First-principles data

compound & symmetry & case & method & remark & substitutional energy [eV] \\
\hline
intermetallic Cu$_2$SnBi & P$\bar{6}$m2, No. 187 & indium atom occupying a tin lattice site, 1-in-8 replacement & DFT (PBE) & - & 0.10 \\
magnesium cadmium zinc oxide MgCdZn$_6$O$_8$ & Cm, No. 8 & fluorine atom occupying an oxygen lattice site (site 2 of 6), 1-in-16 replacement & PBE+D3(BJ) & doubtful: it includes the strain energy of another functional's geometry & -0.12 \\
quartz (silica) & P3$_2$21, No. 154 & nitrogen atom occupying an oxygen lattice site, 1-in-18 replacement & PBE+D3 & doubtful: it includes the strain energy of another functional's geometry & 4.90 \\
alumina (Al$_2$O$_3$) & R$\bar{3}$, No. 148 & tin atom occupying an aluminum lattice site (site 1 of 3), 1-in-16 replacement & revTPSS & doubtful: it includes the strain energy of another functional's geometry & 7.28 \\
carbon (C) & Fd$\bar{3}$m, No. 227 & substitutional phosphorus dopant, 1-in-54 replacement & r2SCAN meta-GGA & doubtful: it includes the strain energy of another functional's geometry & 6.57 \\
trigonal kalsilite (KAlSiO$_4$) & - & indium atom occupying a silicon lattice site, 1-in-6 replacement & revTPSS & doubtful: it includes the strain energy of another functional's geometry & 8.15 \\
cristobalite-type boron phosphate & - & silicon atom occupying a phosphorus lattice site, 1-in-5 replacement & PW91 & doubtful: it includes the strain energy of another functional's geometry & 0.92 \\
γ-gallium selenide & - & arsenic atom occupying a selenium lattice site (site 2 of 2), 1-in-14 replacement & PET-OMat-S+D3(BJ) (machine-learned potential) & - & 1.25 \\
tantalum tungsten selenide TaWSe$_4$ & P$\bar{6}$m2, No. 187 & phosphorus atom occupying a selenium lattice site (next to 3 Ta), 1-in-16 replacement & DFT-LDA & doubtful: it includes the strain energy of another functional's geometry & 1.29 \\
cadmium gallate spinel & - & indium atom occupying a gallium lattice site, 1-in-8 replacement & DFT (PBE) & - & 0.75 \\
K2GeAs2 & C2/c & Sn substituting for As, 1 in 12 & PET-OMat-S (machine-learned potential) & - & 1.03 \\
Mg$_2$Zn$_2$S$_3$Se & P3m1, No. 156 & antimony atom occupying a selenium lattice site, +1.6% biaxial strain in the (0001) plane (indexed on the ordered cell), 1 in 4 & PET-OMat-S (machine-learned potential) & - & 2.41 \\